First-principles data

[Pb(NH$_{2}$OH)$_{2}$(H$_{2}$O)$_{3}$]2+ in water, roughly square pyramidal, singlet, ligand bound by 1 O on N and 1 amine N, protonated at O on N and amine N; ligand, in any protonation state: hydroxylamine | ωB97M-V/SMD//B3LYP-D4 with no outer waters | IAO charge on Pb: 1.30 e | avg. IAO charge on a bound NH$_{2}$OH ligand: 0.18 e | IAO charge per coordinated H2O (avg.): 0.12 e | IAO partial charge of the most positively charged hydrogen atom: 0.428 e
[Pb(NO$_{3}$)$_{2}$(H$_{2}$O)$_{2}$] in water, roughly pentagonal pyramidal, singlet, ligand bound by 4 O; ligand, in any protonation state: nitrate | ωB97M-V/SMD//B3LYP-D4 with no outer waters (remark: a structure keeps a stray imaginary mode) | IAO charge on Pb: 1.34 e | avg. IAO charge on a bound NO$_{3}$ ligand: -0.79 e | IAO charge per coordinated H2O (avg.): 0.12 e | IAO partial charge of the most positively charged hydrogen atom: 0.429 e
aqueous [Pb(C2H2N3)(H2O)3]⁺, distorted seesaw, singlet, ligand bound by 1 ring N; ligand, in any protonation state: 1,2,4-triazole | ωB97M-V/SMD//B3LYP-D4 with no outer waters | IAO charge on Pb: 1.33 e | intrinsic atomic orbital charge on the 1,2,4-triazole ligand: -0.61 e | IAO charge per coordinated H2O (avg.): 0.09 e | IAO partial charge of the most positively charged hydrogen atom: 0.426 e
[Pb(C$_{3}$H$_{4}$N$_{2}$)(OH)(H$_{2}$O)$_{2}$]⁺(aq), seesaw, singlet, ligand bound by 1 ring N, protonated at ring N; ligand, in any protonation state: imidazole | ωB97M-V/SMD//B3LYP-D4 with no outer waters | IAO charge on Pb: 1.22 e | intrinsic atomic orbital charge on the imidazole ligand: 0.23 e | OH ligand charge (IAO): -0.66 e | IAO charge per coordinated H2O (avg.): 0.10 e | IAO partial charge of the most positively charged hydrogen atom: 0.423 e
[PbCl(OH)(H$_{2}$O)$_{2}$] in water, sawhorse geometry, spin singlet | ωB97M-V/SMD//B3LYP-D4 with no outer waters | IAO charge on Pb: 1.14 e | Cl ligand charge (IAO): -0.67 e | IAO charge per coordinated H2O (avg.): 0.10 e | OH ligand charge (IAO): -0.67 e | IAO partial charge of the most positively charged hydrogen atom: 0.422 e